| compound | system | theory | remark | core-level Al 2p3/2 binding energy (from the vacuum level of the adsorbate-free surface, calibrated to one measured line) [eV] |
|---|---|---|---|---|
| hydroxyl-covered (0001) face of alpha-Al2O3 bearing 15.3 bridged OH groups per square nanometre | surface Al atom (bonded to 5 O; 1.4 Å below the adsorbate-free surface's top heavy atom) beside intact adsorbed TaCl5, coverage 0.73 × 10¹⁴ cm⁻² | r²SCAN ΔSCF on r²SCAN+rVV10 geometries | its lab check passed, but had no case like this; its calibration, in a metal, may not carry over; a bond of the surface opens | 77.96 |
| amorphous SiO2 with 4.1 Si-CH3 groups/nm² | Al atom (bonded to 3 C, and to O of the surface) of intact adsorbed AlMe3, coverage 0.69 × 10¹⁴ cm⁻² | r²SCAN ΔSCF on r²SCAN+rVV10 geometries | its lab check passed, but had no case like this; one small patch, and a learned potential made the glass; its calibration, in a metal, may not carry over; at best metastable, as a reacted form is lower | 77.30 |